Calculated properties

Calculations on Si(C) in BaNCOI (#62) (1/8 substitution) with DD-RSH-CAM yield a computed width of the largest electronic gap close to E_F of 5.148 eV and a computed energy gap between occupied and unoccupied states of 5.148 eV.